r2SCAN+rVV10 gives GeSi2As3 (C2/m) a dNN(Si–Si) of 2.34 Å, a NN Si–As separation of 2.37 Å and a NN Ge–Si separation of 2.39 Å.
DFT-r2SCAN predicts that MoNb7 (P4/mmm) has a volume per atom of 17.6 Å3/atom.
DFT-HSE06 gives the beta-magnesium sulfate(100) surface (top layer O, then S and 3 O, from the bulk band edges) an ionisation energy of 11.35 eV.
r2SCAN with HSE06 band edges predicts that a native arsenic interstitial in Cd2Na3AsO6 (C2/m) (under the most favorable growth conditions for the defect) has an E_form at the VBM (q = +3) of -3.48 eV, an E_form at the VBM (q = +1) of 1.07 eV and an E_form at the VBM (q = 0) of 4.01 eV.
r2SCAN with HSE06 band edges predicts that interstitial Au in beta-Ga2O3 (C2/m) (in the growth that favours it most) (remark: further charges may be stable) has a defect formation energy E^f for a mid-gap Fermi level of 4.28 eV.
DFT-r2SCAN gives the (100) surface of Y2Pt (Pnma) (ending in Y over Pt) an electron work function of 2.80 eV.
DFT-r2SCAN predicts that IrBaP (P2_13) has a D(EF) with spin-orbit interaction of 0.28 per eV per atom.
DFT-r2SCAN predicts that the (0001) surface of LaFeN2 (P3121) (ending in half a plane of La over N) has an average surface formation energy of 1.57 J m-2, an occupied surface-state level above the bulk VBM of 0.38 eV, a bulk CBM minus lowest unoccupied surface-state energy of 0.55 eV and a mean direction-averaged surface stress (tensile positive) of 0.6 N/m.